| Compound | Space group | Case | Functional | Remark | Result | observed |
|---|---|---|---|---|---|---|
| PtPdNiAl | Pmmm | - | PBEsol | - | formation energy -0.62 eV per atom | - |
| ordered MnAl0.5In0.5 | P4/mmm | - | r2SCAN | doubtful | orbital moment of the most magnetic element 0.011 μB | - |
| Pt2Co3Cu3 | R-3m | 1/1 superlattice | MACE-MPA-0 (machine-learned potential) | - | bulk modulus 182 GPa | - |
| ordered CaGa2Sn0.5Ge0.5 | Cmmm | - | PET-OMAD-S (machine-learned potential) | - | shear modulus (Hill average) 28.61 GPa; Young's modulus (Hill average) 72.40 GPa; Poisson's ratio (Hill average) 0.265; longitudinal speed of sound in a polycrystal 3.994 km/s; transverse speed of sound in a polycrystal 2.257 km/s; elastic Debye temperature 273.8 K | - |
| MgO | Fm-3m | - | PET-OMat-S (machine-learned potential) | - | bulk modulus 153 GPa | bulk modulus = 160.3 GPa (ground-state structure, not zinc-blende) |
| Rb2TiCl5 | P4/mmm | - | HSE06 | - | largest spin moment on one atom 0.892 μB | - |
| CoSe | - | sheet, two layers, parallel, Se over Se | r²SCAN+rVV10 | - | lattice constant a 3.684 Å; mean distance to the nearest neighbour 2.261 Å; height between the outermost atoms 9.428 Å; spacing of the two layers' centres 6.373 Å | - |
| PtCu3 | I4/mmm | - | LAK | - | calculated band gap 0.00 eV | PtCu3 (disordered fcc (A1), Fm-3m): band gap = 0 eV (metallic, no gap) |
| chalcopyrite CdSiP2 | - | - | PBEsol | - | hole mass (harmonic mean over directions) 0.263 m_e | hole mass = 0.7 m_e (chalcopyrite) |
| BaPbTi2O6 | P4mm | 2/2 superlattice | MS2 | doubtful | onset of strong absorption (10 per μm) 2.954 eV; reflectance at 589 nm 23.79 %; refractive index at 589 nm 2.905; extinction coefficient at 589 nm 0.003; refractive index at 193 nm 2.273; extinction coefficient at 193 nm 1.495 | - |
| Ba2CuZn4Ge3 | P-4m2 | - | PBEsol | - | formation energy -0.34 eV per atom | - |
| ordered Hf0.25Zr0.25Ti0.5Ge2 | Pmm2 | 1/1 superlattice | r2SCAN | - | mean distance from Zr to its 10 nearest neighbours 2.886 Å | - |